Calculated properties

interstitially incorporated Re in amorphous TiN, largest-void insertion with ionic relaxation, mean of the per-site values by r2SCAN (remark: a learned potential made the glass) -> Bader charge of Re at its equilibrium site 0.36 e, atoms-in-molecules (AIM) volume of Re at its stable site 16.7 Å³, local moment on the Re atom at its resting site 0.0 μ_B, nearest-neighbour distance from Re at its equilibrium position 2.02 Å
zirconia in #137, interstitial silver by HSE06 (remark: a lower state may be missing; less sure for a partly filled d or f shell; the host's gap may be too narrow; this method missed its lab check) -> (+4/+3) level relative to the valence band maximum 0.81 eV, (+4/+3) level's depth below the conduction band minimum 4.92 eV, (+3/+1) level relative to the valence band maximum 1.41 eV, (+3/+1) level's depth below the conduction band minimum 4.32 eV, (+1/-1) level relative to the valence band maximum 5.10 eV, (+1/-1) level's depth below the conduction band minimum 0.64 eV
silicon-I, hydrogen–platinum complex (Hᵢ–Pt_Si), 0 charge state, S = 1/2, symmetry close to Cs by PBEsol on HSE06 geometries -> net spin magnetization summed over all H sites 0.01 electrons, net spin magnetization summed over all Pt sites 0.16 electrons, net spin magnetization summed over all Si sites 0.83 electrons
substitutional nitrogen impurity (N_O) in amorphous In-Ga-Zn-O of composition In:Ga:Zn = 2:1:1, O site, originally CN = 3 with r(O–In) = 2.02, 2.06, 2.12 Å by HSE06 (remark: a learned potential made the glass; not checked against measurements, and a related check on crystals missed; a single hole may be bound too weakly; one site in one model) -> (+1/0) level's depth below the conduction band minimum 0.30 eV, (0/-1) level's depth below the conduction band minimum 0.64 eV, (+1/0) level relative to the valence band maximum 1.82 eV, (0/-1) level relative to the valence band maximum 1.48 eV
initially bare wurtzite ZnO(101̄0) after substituting 2 Cl for each of 1.5 O per nm², reaction O(surface) + 2 HCl(g) → 2 Cl(surface) + H2O(g), cell area 1.34 nm² by rev-vdW-DF2//r²SCAN+rVV10 (remark: not checked against measurements) -> integral reaction energy at this coverage, averaged from zero coverage -2.23 eV, average reaction energy from 0.7 per nm² to this coverage -2.20 eV
a-InGaZnO₄ (6.9 OH/nm²), surface O atom (bonded to H and Ga, and to Ti of the adsorbate; 0.9 Å below the adsorbate-free surface's top heavy atom) beside intact adsorbed Ti(NMe2)4, adsorption density 0.86 nm⁻² by r²SCAN on r²SCAN+rVV10 geometries (remark: one small patch, and a learned potential made the glass; the surface is metastable, as it has a lower form) -> ground-state Bader charge of O -1.32 e, final-state Bader charge of O, including the core-hole charge -0.83 e
titanium trialuminide in #139, iron atom occupying a titanium lattice site by PBEsol on r²SCAN geometries (remark: not checked against measurements) -> solution energy of Fe relative to bulk Fe and bulk Ti 1.27 eV
interstitial O in amorphous In-Ga-Zn-O with an In:Ga:Zn atomic ratio of 3:2:1, at a site where it rests at charge 0 as a peroxide ion, with O bonded to Ga at 1.89 Å, Ga at 2.06 Å, and O bonded to Ga at 2.08 Å, In at 2.15 Å, In at 2.34 Å, Fermi level at the conduction band minimum, against ½O2 by DD-PBE0 (remark: a learned potential made the glass; not checked against measurements, and a related check on crystals missed; one site in one model) -> E_form, charge state 0 0.93 eV, E_form, charge state -2 -1.13 eV
an O vacancy near the interface of SiO2 on the polar faces of 4H-SiC, 3.1 Å into the amorphous SiO2 from interface 1, the Si face, (0001), of 4H-SiC against SiO2, at a site bonded to 2 Si by r2SCAN (remark: one site in one model; shallow levels aren't counted) -> stable charge state in the p-type limit (E_F at the top of the 4H-SiC valence band) 2 e, thermodynamically stable charge state with the Fermi level at the 4H-SiC CBM 0.00 e
gaseous MoCl4(thf)2, thf: tetrahydrofuran by ωB97M-V//PBE0-D3(BJ) -> relative energy of the broken-symmetry singlet (triplet = 0) 27.5 kJ mol⁻¹
the reaction CH3CO* → CH3* + CO* on Ni-terminated δ-Ni2Si(100) (axes b < a < c) by rev-vdW-DF2 (remark: this method missed its lab check) -> E_a from the adsorbed reactant 0.91 eV
the gas-phase dissociative electron attachment e⁻ + MoO2Cl(OH) → MoO2(OH)⁻ + Cl by PBE0-D3(BJ)//ωB97X-D3(BJ) (remark: not checked against measurements) -> 0 K thermochemical limit for the reaction 2.51 eV
second intermediate in the aqueous cleavage of the Si-O bond of Si(OSi(OH)3)F2-OSi(OH)3 (a cluster model of SiO2) by water, 3 further explicit waters, in pure water, associative path; at this point: adduct by B3LYP-D4/C-PCM -> length of the Si–O bond to the leaving group 1.674 Å
Mo(CO)₆/NH₃ thermal ALD process for Mo on Mo(110), doses: 10 Pa for 2 s then 100 Pa for 10 s, with 5 s purges by a mean-field microkinetic model on optB88-vdW//rev-vdW-DF2 (worse than guessing on published processes) (remark: this model missed its lab check; the model has no sink for the precursor's carbon, so any that stays limits growth; saturation is unsure, as dense layers rebuild the surface; unlimited, CVD-like growth from an endless supply of gas, with solid C favoured; not yet steady) -> net growth per cycle (GPC) of Mo at 100 °C 0.63 atoms/nm²
surface product of WF₆ + N-H* → N-WF₅* + HF on a-Si₃N₄ with 4.3 NH₂ and 4.3 NH sites per square nanometer, reaction WF5* + H2 → WHF4* + HF, 1.16 nm² slab cell, gas phase at 10 Pa by transition-state theory on r²SCAN+rVV10 (remark: not checked against measurements; its edge-sharing tetrahedra may be unusually reactive; one patch of a glass that a learned potential made; the adsorbed product is no minimum; the precursor's own reaction is doubtful; the products lie above the transition state; the slab has a lower form) -> base-10 logarithm of the per-site net rate in s⁻¹ at 150 °C, assuming no competing reactions -14.2, base-10 logarithm of the per-site net rate in s⁻¹ at 250 °C, assuming no competing reactions -10.4, base-10 logarithm of the per-site net rate in s⁻¹ at 350 °C, assuming no competing reactions -7.9, base-10 logarithm of the per-site net rate in s⁻¹ at 450 °C, assuming no competing reactions -6.1
bare TiN(100), reaction WCl5 → WCl4* + Cl* at a full inhibitor layer of acetylacetone (enol) (bound by Hacac → C5H7O2* + ½ H2; 3.4 per nm²), 1.78 nm² cell, gas at 10 Pa by transition-state theory on optB88-vdW//r²SCAN+rVV10 (remark: not checked against measurements; each molecule is taken to wait as the bound ion; the adsorbed precursor is ionized, so this holds only at about one per cell; the product can fall back, so it assumes a further step that takes 1 s; with estimated vibrations) -> base-10 logarithm of the per-site net rate in s⁻¹ at 250 °C, assuming no competing reactions -10.4, base-10 logarithm of the per-site net rate in s⁻¹ at 400 °C, assuming no competing reactions -10.2, base-10 logarithm of the per-site net rate in s⁻¹ at 550 °C, assuming no competing reactions -11.0
the fourth intermediate in the aqueous cleavage of the Si-N bond of Si(NH2)3-N(SiH3)2 (a cluster model of silicon nitride) by water (helped by NH3), 3 further explicit waters, etchant at 1 mol/L, associative path; at this point: adduct by ωB97M-V/SMD//B3LYP-D4 -> WBI of the Si–N bond to the leaving group 0.37, central Si atomic charge (IAO) 1.70 e, intrinsic atomic orbital (IAO) charge of the departing nitrogen -1.13 e, new-bond Si–O Wiberg index 0.85
gaseous SiMe3(NiPr2)⁺, doublet, cation of: (diisopropylamino)trimethylsilane by ωB97X-D3(BJ) -> shortest center-to-ligand Si-C distance 1.851 Å, longest Si(center)–C(ligand) distance 1.856 Å, Si-N internuclear distance 1.862 Å, narrowest C–Si–C angle 110 deg, widest C–Si–C angle 115 deg, smallest C–Si–N valence angle 102 deg
amorphous hydrogenated silicon nitride (SiN:H) with 20 atomic percent hydrogen (simulation cell Si₄₄N₆₂H₂₆), reaction Si-N + NH3 → Si-NH2 + H-N of one molecule with one Si-N bond, one representative bond, d(Si–N) = 1.71 Å, forming ∠Si–N–Si = 111° and 131°, attacked Si bound to 4 N, leaving N to 3 Si by r²SCAN+rVV10 (remark: barely checked against measurements; the glass is a bond-switching model; probably about 0.2 eV too low, to judge by coupled cluster on molecules; the attacked bond doesn't fully break) -> barrier height ΔE‡ relative to the infinitely separated molecule and glass 3.34 eV, reaction barrier measured from the molecule's most stable state beside the bond 2.35 eV
Si–Si bond breaking by F⁻ attack on SiH₂(OH)-SiH(SiH₃)₂ in water (cluster model for Si), 3 additional explicit water molecules, 1 M etchant, associative mechanism by PBE0-D3(BJ)/SMD//B3LYP-D4 (remark: this method missed its lab check) -> Gibbs free energy barrier at 25 °C (largest rise from the reactants or any preceding minimum) 41.8 kJ mol⁻¹, log10 k (Eyring, per bond, k in s⁻¹, 25 °C, 1 M etchant) 5.5
the reaction Rh(Me-amd)(CO)2* → Rh(Me-amd)(CO)* + CO* on Al/Rh-terminated RhAl(110), Me-amd: N,N'-dimethylacetamidinate by harmonic transition-state theory on r²SCAN+rVV10//rev-vdW-DF2 (remark: the same calculation in rev-vdW-DF2 missed its lab check on barriers) -> log10 of the forward rate coefficient in s⁻¹ at 200 °C 8.3, log10 of the forward rate coefficient in s⁻¹ at 300 °C 9.3, log10 of the forward rate coefficient in s⁻¹ at 400 °C 9.9, 300 °C reverse rate constant per site at unit coverages, log10(k/s⁻¹) 2.2, log10 of the probability of reaction per surface impingement from the gas at 300 °C 0.0
bare Ru(0001) surface, reaction [C6H13S]* + Hf(NMe2)4 → NMe2* + [C6H13S]Hf(NMe2)3 (Hf(NMe2)4 = tetrakis(dimethylamido)hafnium) at a full inhibitor layer of hexanethiol (bound by HexSH → C6H13S* + ½ H2; 5.7 per nm²), 1.57 nm² slab cell, gas phase at 10 Pa by transition-state theory on r²SCAN+rVV10 (remark: not checked against measurements; from a constrained structure, not a true saddle; with estimated vibrations) -> log10 of the frequency factor for reaction of the adsorbed molecule in s⁻¹ at 250 °C 8.6, log10[k(250 °C)/s⁻¹] for the adsorbed precursor state reacting -57.0
B2 PdCu in Pm-3m, (110) top surface, current along [001], single crystal with fully diffuse surfaces by r²SCAN + a Boltzmann size-effect model (remark: not checked against measurements; its bulk resistivity comes from a calculation that missed its lab check) -> resistivity of a 5 nm wide square wire at 295 K 29.8 μΩ·cm, resistivity of a 10 nm wide square wire at 295 K 17.3 μΩ·cm, resistivity of a 20 nm wide square wire at 295 K 10.7 μΩ·cm
CuI on the Al-terminated (001) surface of θ-phase CuAl₂ by detailed balance with unit sticking on r²SCAN+rVV10//rev-vdW-DF2 (remark: the same calculation in rev-vdW-DF2 missed its lab check on binding energies) -> log10 k_des(200 °C) in s⁻¹ -20.7, log10 k_des(300 °C) in s⁻¹ -14.3, log10 k_des(400 °C) in s⁻¹ -9.9
amorphous In-Ga-Zn oxide (In:Ga:Zn = 4:2:3), O atom (bonded to 2 In and 1 Ga; 2.92 Å from the defect) at an O vacancy (charge 0; the missing O was bonded to 3 In; nearest metals In at 1.6 Å, In at 2.0 Å, In at 2.2 Å, Ga at 3.0 Å and Zn at 3.2 Å) by r2SCAN (remark: not checked against measurements; a learned potential made the glass; with the core hole its sign may differ) -> initial-state ΔBE(O 1s) vs. the O mean in the defect-free film -0.41 eV, initial-state O 1s core-level shift (CLS) from the same atom's binding energy in the pristine structure -0.02 eV
tungsten disilicide in #139, zirconium on the tungsten sublattice at the (110) stacking fault, one half-crystal displaced by 1/4[11̄1] relative to the other by r2SCAN -> Bader charge of Zr at the site nearest the fault plane 1.18 e, shortest interatomic distance from Zr at the site adjacent to the fault plane (closest site) 2.614 Å, Bader charge of Zr far from the fault 1.15 e, nearest-neighbor distance of Zr far from the fault 2.624 Å, ΔV_rel at a site remote from the fault plane 7.8 Å³
hydroxylated α-Al2O3(0001), with 15.3 bridging OH per nm², band of the antisymmetric C-H stretch of CH3 bonded to Si (6 modes per cell) at the reacting site after the step O-H* + SiMe3(NMe2) → O-SiMe3* + HNMe2, 1.4 nm² cell by PBEsol (remark: not checked against measurements; the product may have lower forms; rough, from few k-points) -> IR band intensity per simulation cell (sum over both field directions parallel to the surface) 75 km/mol
second transition state in the aqueous cleavage of the Ge-O bond of Ge(OH)2F-OSiH3 (a cluster model of SiGe's oxide) by HF, 3 further explicit waters, etchant at 1 mol/L, associative path; at this point: Ge-O forms and H transfer by ωB97M-V/SMD//B3LYP-D4 -> WBI of the Ge–O bond to the leaving group 0.70, central Ge atomic charge (IAO) 1.82 e, intrinsic atomic orbital (IAO) charge of the departing oxygen -0.99 e, bond order (Wiberg) of the nascent Ge–O bond 0.05
B2 nickel monoaluminide, zinc atom occupying an aluminum lattice site by r2SCAN (remark: not checked against measurements) -> principal value of the isotropic elastic dipole tensor, P (positive = expansive) -0.4 eV
the gas-phase reaction Al(N(CH3)2)(CH3)2 → AlH(CH3)2 + CH3NCH2 by ωB97M(2)//PBE0-D3(BJ) (remark: the same calculation in ωB97M-V missed its lab check) -> heat of reaction, ΔH, at 298 K 188.3 kJ mol⁻¹
gaseous tris(tert-butoxy)(hydroxy)silane (Si(OH)(OtBu)3), O atom (bonded to C and Si; one of 3 alike), isolated molecular species by r²SCAN+rVV10 -> O-C bond distance 1.44 Å, O-Si bond distance 1.62 Å
unpassivated germanium (100) in the p(2×2) tilted-dimer structure, surface Ge atom (bonded to 3 Ge, and to F of the adsorbate; 0.5 Å below the adsorbate-free surface's top heavy atom) beside reacted NF3 (split into F2N (on Ge) and F (on Ge)), adsorption density 0.78 nm⁻² by HSE06 ΔSCF on r²SCAN+rVV10 geometries (remark: a 3p hole stands in for the 3d one; other products may be lower) -> Ge 3d5/2 XPS binding energy referred to the vacuum level of the surface before adsorption and calibrated to a single measured peak 34.64 eV, ΔE_B(Ge 3d5/2) relative to the substrate line 0.81 eV